Calculated properties

Crystal & Functional & Remark & log10 of the high-pressure-limit rate constant (cm³ molecule⁻¹ s⁻¹) at 100 °C & log10 of the high-pressure-limit rate constant (cm³ molecule⁻¹ s⁻¹) at 200 °C & log10 of the high-pressure-limit rate constant (cm³ molecule⁻¹ s⁻¹) at 300 °C & log10 of the high-pressure-limit rate constant (cm³ molecule⁻¹ s⁻¹) at 400 °C \\
\hline
insertion HfF$_{4}$(g) + SiF$_{2}$(g) → Hf(SiF$_{3}$)F$_{3}$(g) & transition-state theory with Eckart tunneling on PW6B95-D3(BJ)//ωB97X-D3(BJ) & the same calculation in ωB97M-V missed its lab check on rates; a lower saddle may exist; part of the path wasn't followed, so the barrier may be higher; a far lower saddle may exist; overstated, as the saddle lies below the reactants; may be far slower at low pressure; another path may be far faster & -12.7 & -12.9 & -13.0 & -13.0 \\
gas-phase proton-transfer reaction Ga(CH$_{3}$)$_{2}$I + HI → Ga(CH$_{3}$)I$_{2}$ + CH$_{4}$ & transition-state theory with Eckart tunneling on ωB97M-V//ωB97X-D3(BJ) & this method missed its lab check on rates & -19.7 & -18.3 & -17.4 & -16.7 \\